Computed values

1. ordered MoGe<sub>0.5</sub>Si<sub>1.5</sub> (P4mm, #99): DFT-PBEsol room-temperature resistivity 16.5 μΩ-cm
2. AgAl (R-3m, #166): DFT (r2SCAN) room-temperature resistivity 6.9 μΩ-cm